Relaxed structures from a DFT study of interstitial H near the interface of Al2O3 on Si(001)

They can include metastable forms and reference structures, such as a clean host or a free molecule. Learned potentials proposed many of the starting structures, and made any amorphous part.

A periodic cell (Al54H5O93Si104, charge -1), relaxed in r2SCAN:
256
Lattice="10.8885 0 0 0 10.8885 0 0.0498 0.3116 31.9149" pbc="T T T"
O 1.431 4.23 0.052
O 4.015 7.099 0.11
Si 8.353 2.573 0.549
Si 0.214 5.28 0.524
Si 5.086 5.919 0.513
Si 5.974 10.415 0.512
Si 7.718 8.76 0.645
Si 10.677 0.436 0.673
Si 2.546 3.176 0.696
Si 3.016 8.257 0.71
Si 6.847 1.334 1.841
Si 1.36 6.956 1.799
Si 6.784 6.966 1.835
Si 9.546 4.157 1.88
Si 9.479 9.695 1.883
Si 1.411 1.541 1.958
Si 4.091 4.338 1.972
Si 4.285 9.669 2.014
Si 2.822 0.155 3.241
Si 5.5 2.84 3.15
Si 8.188 5.588 3.162
Si 0.019 8.312 3.171
Si 8.191 0.136 3.347
Si 10.881 2.852 3.324
Si 2.693 5.659 3.303
Si 5.525 8.26 3.376
Si 6.841 4.216 4.547
Si 4.141 1.541 4.6
Si 1.371 4.248 4.64
Si 9.543 6.958 4.561
Si 1.4 9.672 4.555
Si 9.55 1.5 4.685
Si 4.089 6.954 4.675
Si 6.866 9.641 4.705
Si 0.057 0.127 5.968
Si 5.478 0.161 5.989
Si 2.758 2.881 5.969
Si 8.182 2.893 5.983
Si 0.01 5.616 5.971
Si 5.478 5.561 5.952
Si 2.736 8.338 5.983
Si 8.233 8.286 6.014
Si 1.401 1.503 7.334
Si 4.121 4.23 7.33
Si 9.551 4.249 7.342
Si 6.835 6.925 7.338
Si 1.386 6.968 7.343
Si 4.102 9.687 7.346
Si 9.595 9.671 7.346
Si 6.838 1.522 7.357
Si 2.747 0.148 8.712
Si 8.226 0.151 8.696
Si 0.027 2.869 8.691
Si 5.469 2.889 8.702
Si 2.769 5.599 8.686
Si 8.2 5.595 8.715
Si 0.047 8.33 8.715
Si 5.476 8.312 8.689
Si 4.113 1.517 10.042
Si 1.399 4.236 10.038
Si 6.857 9.673 10.046
Si 9.563 1.514 10.092
Si 6.842 4.234 10.071
Si 4.129 6.947 10.073
Si 9.558 6.988 10.055
Si 1.388 9.681 10.096
Si 5.515 0.188 11.373
Si 2.744 2.857 11.398
Si 8.169 2.864 11.448
Si 0.037 5.621 11.373
Si 5.532 5.617 11.447
Si 2.759 8.306 11.427
Si 8.205 8.326 11.446
Si 0.025 0.148 11.477
Si 4.173 4.177 12.708
Si 9.533 4.301 12.714
Si 4.174 9.704 12.686
Si 1.399 1.526 12.817
Si 1.379 6.941 12.781
Si 6.821 1.492 12.851
Si 6.896 6.972 12.865
Si 9.514 9.695 12.855
Si 2.824 5.526 14.002
Si 10.833 2.945 14.06
Si 5.525 8.44 14.109
Si 2.852 11.011 14.085
Si 5.454 2.867 14.204
Si 8.266 5.575 14.241
Si 10.878 8.292 14.161
Si 8.143 0.159 14.287
Si 1.442 4.195 15.349
Si 4.143 6.985 15.252
Si 1.425 9.69 15.379
Si 9.486 1.672 15.534
Si 4.088 1.489 15.605
Si 6.845 4.191 15.58
Si 9.593 6.968 15.671
Si 6.753 9.707 15.732
Si 0.441 0.615 16.429
Si 2.133 2.304 16.607
Si 5.686 5.917 16.633
Si 2.665 8.148 16.615
Si 0.507 5.815 16.717
Si 7.973 8.125 17.025
Si 5.586 0.448 17.144
Si 7.98 2.727 17.124
O 1.564 7.021 17.143
O 6.87 6.911 17.238
O 6.964 1.391 17.55
H 4.884 5.384 17.747
H 0.093 0.335 17.847
O 3.597 8.732 17.781
O 0.398 5.029 18.132
O 2.141 2.386 18.266
O 8.518 8.787 18.38
O 8.389 3.317 18.544
O 5.178 0.363 18.773
O 1.497 10.066 19.23
Al 1.596 0.886 19.306
Al 0.942 3.67 19.309
Al 3.783 8.236 19.431
Al 7.009 0.863 19.473
O 5.495 7.636 19.503
O 8.77 0.6 19.645
O 2.375 4.723 19.632
O 0.309 2.049 19.747
O 5.237 4.789 19.734
Al 1.12 6.109 19.687
O 7.906 5.587 19.853
Al 6.228 6.125 20.012
O 10.686 7.295 20.013
O 2.255 7.502 19.956
Al 8.66 9.604 19.963
O 6.597 2.332 20.281
Al 7.727 3.758 20.268
Al 0.881 8.824 20.328
O 10.904 4.82 20.447
O 6.92 10.128 20.354
Al 4.385 11.062 20.472
O 2.844 1.03 20.563
Al 3.813 4.452 20.587
Al 9.824 1.539 20.71
Al 9.184 6.555 20.675
O 4.289 9.349 20.717
O 10.211 9.685 20.802
Al 6.049 8.634 20.981
O 8.155 8.082 21.075
O 9.124 3.078 21.329
O 4.129 3.039 21.611
O 6.085 6.739 21.713
O 5.249 0.724 21.898
O 6.842 4.141 21.938
Al 2.683 2.048 22.018
Al 5.869 2.545 22.028
O 1.564 3.409 21.973
O 3.455 5.552 22.016
Al 10.518 4.41 22.117
O 1.409 9.226 22.102
O 10.529 0.909 22.18
O 9.104 5.664 22.238
Al 10.635 9.978 22.549
O 6.246 9.131 22.746
O 7.339 1.684 22.804
Al 4.726 6.475 22.76
Al 6.701 10.926 22.838
Al 2.19 4.724 22.932
Al 8.242 8.412 22.881
O 0.762 5.704 22.974
Al 7.338 5.465 23.061
Al 8.607 2.805 23.242
O 10.029 8.269 23.153
O 8.405 10.204 23.188
O 4.015 7.932 23.321
O 2.03 1.183 23.398
Al 2.469 8.756 23.385
O 10.359 3.272 23.522
Al 0.214 1.621 23.789
Al 0.052 6.998 23.946
O 7.683 7.09 23.933
O 5.315 2.729 23.954
O 5.542 5.526 23.963
Al 5.028 9.208 24.232
O 8.043 4.223 24.284
O 10.84 10.662 24.323
H 9.165 1.516 24.373
O 2.935 4.07 24.387
O 3.267 9.903 24.514
O 5.83 10.839 24.493
O 1.507 7.856 24.59
Al 4.722 4.188 24.654
Al 9.099 10.648 24.807
Al 2.19 0.42 25.072
Al 5.12 1.417 25.062
O 10.301 6.12 25.344
O 0.988 1.909 25.55
Al 8.902 5.038 25.561
Al 7.423 7.688 25.603
O 5.719 8.295 25.626
O 8.532 9.094 25.617
O 3.478 1.576 25.674
Al 2.305 3.093 25.852
Al 1.979 8.362 26.245
O 8.58 0.516 26.385
O 4.489 4.317 26.445
O 7.754 6.086 26.403
O 1.562 10.143 26.452
O 5.892 1.977 26.575
O 1.85 4.853 26.571
O 3.479 7.403 26.736
O 9.864 4.202 26.821
Al 0.278 5.692 26.921
Al 3.403 5.667 27.034
O 0.806 7.452 27.215
Al 7.328 1.314 27.27
Al 8.27 9.753 27.322
Al 5.21 8.094 27.385
O 7.29 8.273 27.637
Al 4.728 2.833 27.657
O 2.774 2.861 27.74
Al 0.444 10.861 27.664
O 9.999 9.683 27.925
Al 9.661 2.937 27.986
Al 7.636 6.571 28.131
O 7.951 2.622 28.212
O 5.68 6.523 28.229
O 10.616 1.489 28.345
O 7.036 10.829 28.297
O 4.677 9.363 28.397
O 9.445 6.861 28.535
Al 10.654 8.107 28.5
O 0.517 5.19 28.691
O 4.441 1.313 28.782
Al 1.922 4.17 28.828
O 3.325 5.27 28.822
O 5.592 3.758 28.945
O 1.79 10.927 28.927
Al 2.715 1.516 28.953
Al 5.436 10.698 29.141
O 7.954 5.209 29.278
Al 5.01 5.394 29.384
Al 7.273 3.629 29.532
Al 9.809 5.377 29.609
O 9.896 3.486 29.681
O 1.654 2.68 29.884
O 0.564 8.54 29.921
Al 10.859 2.052 30.149
Al 1.384 9.929 30.362
O 5.645 10.881 30.869
O 0.38 0.42 31.03
O 5.505 5.564 31.014
O 7.513 3.176 31.168
O 10.267 5.986 31.168
H 8.183 8.699 31.174
H 3.412 2.86 31.537
O 2.602 9.629 31.506
O 9.763 1.975 31.891

A periodic cell (Al54H5O93Si104, charge +1), relaxed in r2SCAN:
256
Lattice="10.8885 0 0 0 10.8885 0 0.0498 0.3116 31.9149" pbc="T T T"
O 4.077 7.124 0.084
Si 0.235 5.38 0.507
Si 6.037 10.424 0.521
Si 8.384 2.574 0.56
Si 2.606 3.258 0.61
Si 5.145 5.962 0.554
Si 7.776 8.776 0.636
Si 10.705 0.43 0.671
Si 3.082 8.293 0.677
Si 1.429 6.999 1.79
Si 6.848 6.997 1.844
Si 6.881 1.347 1.852
Si 1.451 1.605 1.881
Si 9.624 4.154 1.852
Si 9.518 9.703 1.893
Si 4.107 4.388 1.97
Si 4.334 9.695 2.001
Si 5.52 2.858 3.131
Si 8.256 5.6 3.136
Si 2.865 0.206 3.189
Si 0.062 8.327 3.166
Si 8.228 0.147 3.35
Si 0.053 2.867 3.31
Si 2.718 5.682 3.311
Si 5.567 8.282 3.37
Si 6.886 4.233 4.51
Si 1.448 9.708 4.517
Si 4.175 1.56 4.584
Si 1.406 4.264 4.64
Si 9.59 6.966 4.551
Si 9.599 1.512 4.664
Si 4.133 6.975 4.664
Si 6.903 9.655 4.703
Si 0.101 0.139 5.946
Si 5.525 5.573 5.927
Si 5.511 0.176 5.972
Si 2.797 2.893 5.956
Si 8.22 2.905 5.951
Si 0.045 5.627 5.965
Si 8.273 8.293 5.998
Si 2.776 8.366 5.954
Si 1.441 1.512 7.315
Si 6.88 1.534 7.328
Si 4.168 4.24 7.306
Si 9.581 4.256 7.321
Si 6.876 6.932 7.318
Si 1.429 6.987 7.315
Si 4.14 9.7 7.326
Si 9.638 9.678 7.32
Si 2.783 0.153 8.691
Si 8.264 0.156 8.663
Si 0.059 2.873 8.663
Si 5.51 2.893 8.676
Si 2.811 5.611 8.653
Si 8.234 5.596 8.695
Si 0.086 8.336 8.691
Si 5.512 8.318 8.663
Si 4.155 1.518 10.014
Si 1.436 4.243 9.999
Si 6.875 4.235 10.048
Si 4.165 6.953 10.045
Si 9.599 6.986 10.025
Si 6.899 9.675 10.012
Si 9.599 1.513 10.061
Si 1.426 9.684 10.072
Si 5.551 0.179 11.342
Si 0.079 5.62 11.343
Si 0.057 0.146 11.447
Si 2.779 2.859 11.355
Si 8.204 2.859 11.414
Si 5.562 5.62 11.417
Si 2.791 8.303 11.401
Si 8.242 8.322 11.407
Si 4.19 4.185 12.669
Si 9.57 4.294 12.674
Si 4.214 9.691 12.658
Si 1.438 1.526 12.772
Si 6.857 1.485 12.812
Si 1.413 6.939 12.76
Si 6.932 6.97 12.826
Si 9.553 9.678 12.817
Si 10.876 2.943 14.015
Si 2.85 5.523 13.988
Si 2.884 11.005 14.038
Si 5.479 2.87 14.141
Si 0.022 8.283 14.143
Si 5.554 8.414 14.085
Si 8.305 5.573 14.192
Si 8.174 11.018 14.235
Si 1.458 4.198 15.334
Si 4.188 6.955 15.254
Si 1.48 9.672 15.348
Si 4.115 1.499 15.539
Si 9.545 1.625 15.454
Si 6.871 4.192 15.506
Si 9.622 6.945 15.648
Si 6.791 9.678 15.693
Si 0.501 0.601 16.389
Si 2.167 2.306 16.554
Si 5.728 5.884 16.642
Si 2.711 8.132 16.598
Si 0.539 5.817 16.725
Si 5.612 0.446 17.043
Si 8.027 2.695 16.956
Si 8 8.088 16.998
O 1.594 7.025 17.131
O 6.874 6.905 17.28
O 7.002 1.384 17.465
H 0.178 0.341 17.826
H 4.958 5.323 17.771
O 3.612 8.7 17.802
O 2.145 2.396 18.22
O 0.453 5.064 18.179
O 8.471 3.326 18.361
O 8.567 8.721 18.365
O 5.206 0.398 18.693
Al 0.98 3.641 19.25
Al 7.038 0.837 19.333
Al 1.606 0.875 19.252
O 1.508 10.051 19.311
Al 3.731 8.224 19.453
O 8.793 0.569 19.559
O 0.342 2.042 19.725
O 2.398 4.649 19.721
O 5.423 7.555 19.656
Al 1.114 6.059 19.751
O 5.28 4.696 19.865
O 7.911 5.553 19.861
Al 8.66 9.576 19.904
Al 7.84 3.73 19.991
O 2.231 7.468 20.004
O 6.665 2.345 20.145
Al 6.231 6.073 20.1
O 10.674 7.233 20.113
O 6.929 10.114 20.238
Al 4.391 0.212 20.351
Al 0.855 8.792 20.365
O 2.883 1.115 20.494
O 0.077 4.733 20.509
Al 9.836 1.506 20.625
Al 3.821 4.426 20.676
Al 9.149 6.541 20.735
O 4.276 9.41 20.655
O 10.16 9.635 20.812
Al 6.015 8.727 20.929
O 9.076 3.042 21.142
O 8.088 8.05 21.092
O 5.314 0.748 21.774
Al 5.922 2.505 21.789
O 4.15 3.022 21.761
O 6.138 6.545 21.841
Al 2.685 1.984 22.037
O 10.537 0.894 22.095
O 6.918 4.035 22.065
O 3.41 5.517 22.084
O 1.345 9.201 22.139
Al 10.562 4.383 22.18
O 1.495 3.301 22.253
O 9.081 5.598 22.285
Al 10.592 9.994 22.538
O 6.184 9.143 22.705
Al 4.679 6.47 22.796
O 7.295 1.717 22.898
Al 8.35 3.128 22.891
Al 8.165 8.422 22.888
Al 6.647 10.948 22.874
Al 2.192 4.696 23.066
O 0.727 5.639 23.088
Al 7.22 5.553 23.105
O 9.957 8.294 23.207
O 8.305 10.213 23.248
O 2.022 0.991 23.315
O 3.967 7.956 23.259
Al 2.404 8.734 23.418
O 10.067 3.135 23.466
Al 0.277 1.675 23.641
Al 10.864 6.989 23.994
O 7.628 7.132 23.985
O 5.47 5.595 24.07
Al 4.944 9.203 24.246
O 10.655 10.808 24.292
O 5.525 2.918 24.383
H 6.476 3.183 24.43
O 7.897 4.265 24.354
O 2.987 4.06 24.485
O 5.724 10.866 24.462
O 1.444 7.84 24.615
O 3.203 9.834 24.591
Al 4.659 4.375 24.934
Al 9.03 10.476 24.865
Al 2.156 0.424 25.058
Al 5.1 1.389 25.229
O 0.973 1.982 25.392
O 10.195 6.129 25.375
O 3.438 1.572 25.538
Al 8.807 5.062 25.632
O 5.61 8.294 25.642
Al 7.31 7.675 25.672
O 8.476 9.04 25.718
Al 2.242 3.114 25.937
O 8.451 0.619 26.199
Al 1.905 8.373 26.277
O 1.442 10.176 26.423
O 1.756 4.89 26.533
O 7.637 6.082 26.475
O 4.441 4.451 26.672
O 5.796 1.936 26.75
O 9.815 4.267 26.895
O 3.362 7.388 26.876
Al 0.231 5.69 26.964
O 0.68 7.482 27.203
Al 7.33 1.352 27.304
Al 3.19 5.647 27.271
Al 5.09 8.101 27.44
Al 8.171 9.729 27.397
O 2.807 2.757 27.644
O 7.151 8.281 27.651
Al 0.388 10.879 27.707
Al 4.648 2.858 27.81
O 9.906 9.735 27.943
Al 9.648 3.005 28.062
O 7.936 2.665 28.247
Al 7.513 6.6 28.207
O 7.044 10.854 28.312
O 10.548 1.514 28.358
O 5.582 6.57 28.36
O 4.622 9.461 28.362
Al 10.572 8.143 28.514
O 9.3 6.97 28.622
O 0.467 5.358 28.811
O 1.753 10.979 28.91
O 4.387 1.363 28.956
Al 2.646 1.6 28.954
O 5.544 3.79 29.043
O 3.199 5.261 29.079
Al 5.396 10.749 29.175
O 7.902 5.223 29.313
Al 4.946 5.409 29.502
Al 7.22 3.648 29.585
O 9.922 3.552 29.735
Al 1.694 4.525 29.747
Al 9.702 5.476 29.653
O 1.592 2.71 29.937
O 0.583 8.573 29.87
Al 10.806 2.034 30.177
Al 1.414 9.947 30.34
O 5.721 10.863 30.877
O 0.382 0.4 31.025
O 5.568 5.549 31.085
O 7.532 3.172 31.189
O 10.23 6.083 31.197
H 8.236 8.717 31.162
H 3.493 2.997 31.438
O 2.654 9.634 31.452
O 1.586 4.699 31.646
O 9.771 1.956 31.87

A periodic cell (Al54H5O93Si104, charge +1), relaxed in r2SCAN:
256
Lattice="10.8885 0 0 0 10.8885 0 0.0498 0.3116 31.9149" pbc="T T T"
O 4.05 7.072 0.096
Si 0.253 5.29 0.513
Si 5.123 5.907 0.542
Si 6.006 10.421 0.499
Si 8.374 2.563 0.559
Si 7.737 8.753 0.633
Si 10.699 0.414 0.697
Si 2.572 3.189 0.68
Si 3.057 8.235 0.705
Si 6.868 1.324 1.846
Si 1.393 6.951 1.801
Si 6.816 6.964 1.842
Si 1.441 1.544 1.946
Si 9.581 4.154 1.865
Si 9.492 9.676 1.887
Si 4.109 4.331 1.982
Si 4.314 9.665 1.996
Si 2.846 0.146 3.226
Si 5.516 2.827 3.152
Si 8.217 5.577 3.156
Si 0.04 8.297 3.171
Si 0.016 2.844 3.317
Si 2.712 5.649 3.31
Si 8.209 0.121 3.351
Si 5.547 8.257 3.372
Si 6.862 4.205 4.537
Si 1.421 9.664 4.544
Si 4.159 1.525 4.597
Si 1.387 4.236 4.641
Si 9.564 6.942 4.561
Si 9.572 1.489 4.677
Si 4.111 6.948 4.671
Si 6.883 9.629 4.708
Si 5.497 5.548 5.944
Si 0.075 0.113 5.96
Si 5.491 0.146 5.988
Si 2.774 2.863 5.964
Si 8.197 2.878 5.973
Si 0.025 5.599 5.972
Si 2.751 8.327 5.976
Si 8.249 8.268 6.011
Si 1.416 1.487 7.329
Si 6.854 1.508 7.349
Si 4.137 4.214 7.32
Si 9.561 4.231 7.337
Si 6.85 6.907 7.334
Si 1.402 6.955 7.336
Si 4.114 9.672 7.342
Si 9.611 9.655 7.337
Si 2.757 0.128 8.707
Si 8.238 0.132 8.684
Si 0.035 2.848 8.681
Si 5.481 2.869 8.693
Si 2.781 5.58 8.674
Si 8.21 5.573 8.711
Si 0.059 8.312 8.708
Si 5.485 8.291 8.681
Si 4.124 1.497 10.033
Si 1.404 4.219 10.022
Si 9.569 6.966 10.047
Si 6.869 9.653 10.031
Si 9.573 1.49 10.082
Si 6.85 4.211 10.065
Si 4.136 6.926 10.063
Si 1.397 9.662 10.091
Si 5.524 0.159 11.36
Si 2.743 2.835 11.377
Si 8.177 2.837 11.437
Si 0.046 5.598 11.367
Si 5.536 5.595 11.436
Si 2.76 8.278 11.419
Si 8.211 8.305 11.431
Si 0.028 0.124 11.472
Si 4.158 4.162 12.685
Si 9.539 4.274 12.703
Si 4.183 9.671 12.67
Si 1.403 1.507 12.802
Si 6.832 1.459 12.837
Si 1.377 6.921 12.783
Si 6.903 6.951 12.848
Si 9.518 9.662 12.848
Si 2.823 5.507 14.002
Si 10.839 2.925 14.054
Si 5.525 8.401 14.1
Si 2.852 10.977 14.054
Si 5.443 2.84 14.154
Si 8.271 5.556 14.222
Si 10.869 8.261 14.172
Si 8.148 11.006 14.282
Si 4.148 6.955 15.265
Si 1.437 4.187 15.353
Si 1.435 9.661 15.366
Si 9.5 1.631 15.519
Si 6.817 4.178 15.516
Si 4.096 1.455 15.554
Si 9.584 6.924 15.694
Si 6.756 9.649 15.728
Si 0.474 0.599 16.417
Si 2.163 2.289 16.558
Si 5.673 5.868 16.649
Si 2.675 8.132 16.614
Si 0.523 5.806 16.747
Si 7.939 2.703 17.004
Si 7.945 8.057 17.049
Si 5.578 0.406 17.092
O 1.573 7.017 17.179
O 6.826 6.856 17.357
O 6.945 1.371 17.508
H 4.867 5.311 17.756
O 3.596 8.724 17.795
H 0.187 0.318 17.857
O 2.204 2.377 18.227
O 0.452 5.042 18.203
O 8.268 3.345 18.431
O 8.482 8.711 18.425
O 5.197 0.355 18.752
Al 1.634 0.864 19.248
Al 1.062 3.633 19.237
O 1.547 10.036 19.315
Al 7.009 0.873 19.395
Al 3.713 8.299 19.459
O 8.773 0.582 19.56
O 2.497 4.665 19.642
O 5.415 7.634 19.627
O 0.36 2.049 19.677
Al 1.161 6.063 19.731
O 5.455 4.688 19.852
O 7.937 5.601 19.874
Al 8.644 9.612 19.938
Al 6.277 6.176 19.982
O 2.251 7.481 20.019
Al 7.619 3.765 20.066
O 10.698 7.223 20.112
O 6.568 2.29 20.314
Al 4.422 0.228 20.432
Al 0.868 8.793 20.369
O 6.92 10.169 20.374
O 2.894 1.101 20.504
Al 9.843 1.553 20.573
Al 3.926 4.435 20.59
O 0.229 4.71 20.551
Al 9.152 6.598 20.718
O 4.271 9.42 20.725
O 10.176 9.65 20.806
Al 6.004 8.731 20.982
O 9.057 3.079 21.076
O 8.107 8.078 21.111
O 4.136 3.06 21.699
O 6.126 6.594 21.774
O 5.223 0.739 21.946
Al 2.756 1.959 22.044
O 3.434 5.521 22.009
O 10.579 0.952 22.051
Al 5.857 2.492 22.064
O 6.966 4.034 22.096
O 1.376 9.233 22.132
Al 10.526 4.438 22.164
O 1.477 3.193 22.338
O 9.076 5.628 22.272
Al 10.63 10.048 22.521
Al 8.391 3.038 22.781
Al 4.676 6.482 22.762
O 6.218 9.118 22.757
O 7.378 1.649 22.89
Al 8.222 8.433 22.902
Al 6.675 10.914 22.893
Al 2.195 4.682 22.967
Al 7.222 5.616 22.994
O 0.742 5.645 23.064
O 10.007 8.302 23.195
O 8.359 10.207 23.246
O 2.138 0.959 23.336
O 3.989 7.962 23.285
O 10.047 3.192 23.436
Al 2.441 8.787 23.415
Al 0.39 1.787 23.548
O 5.519 5.553 23.983
Al 0.042 7.017 23.978
O 7.677 7.107 23.963
O 5.427 2.8 24.065
O 10.727 10.851 24.249
Al 4.988 9.198 24.286
O 2.977 4.099 24.404
O 7.925 4.218 24.417
O 5.763 10.845 24.506
O 1.484 7.869 24.598
H 7.113 3.762 24.71
Al 4.696 4.237 24.72
O 3.232 9.819 24.676
Al 9.117 10.488 24.844
Al 2.175 0.471 25.09
Al 5.112 1.438 25.12
O 1.033 2.071 25.319
O 10.262 6.15 25.367
O 5.707 8.282 25.643
O 3.468 1.614 25.693
Al 8.912 5.076 25.671
Al 7.392 7.667 25.655
O 8.544 9.037 25.686
Al 2.299 3.186 25.883
O 8.543 0.605 26.194
Al 2.002 8.439 26.233
O 7.694 6.06 26.442
O 1.459 10.228 26.426
O 4.472 4.354 26.495
O 1.855 4.947 26.5
O 5.897 2.027 26.6
O 9.896 4.207 26.838
O 3.472 7.439 26.776
Al 0.31 5.745 26.952
Al 3.371 5.706 27.101
Al 7.365 1.358 27.224
O 0.807 7.518 27.198
Al 5.183 8.101 27.422
Al 8.229 9.74 27.363
Al 4.714 2.863 27.699
O 7.264 8.261 27.66
Al 0.419 10.845 27.748
O 2.715 2.909 27.766
O 9.941 9.704 27.937
Al 9.693 2.959 28.026
O 7.976 2.65 28.196
Al 7.611 6.567 28.182
O 7.06 10.863 28.235
O 5.656 6.535 28.271
O 10.617 1.494 28.352
O 4.688 9.426 28.367
O 9.457 6.842 28.484
Al 10.633 8.121 28.492
O 0.55 5.208 28.698
O 4.424 1.344 28.768
O 3.316 5.277 28.88
O 1.803 10.912 28.932
Al 2.695 1.521 28.96
O 5.601 3.778 28.96
Al 1.919 4.178 29.007
Al 5.45 10.744 29.136
O 7.971 5.213 29.301
Al 5.007 5.4 29.441
Al 7.277 3.632 29.552
Al 9.826 5.39 29.629
O 9.935 3.504 29.7
O 1.648 2.643 29.938
O 0.548 8.569 29.893
Al 10.843 2.041 30.219
Al 1.404 9.918 30.387
O 5.701 10.919 30.844
O 0.395 0.395 31.042
O 5.56 5.54 31.044
O 7.549 3.14 31.158
O 10.305 6.023 31.159
H 8.202 8.689 31.159
H 3.455 2.889 31.519
O 2.652 9.586 31.473
O 9.79 1.96 31.884
O 1.521 4.558 31.897
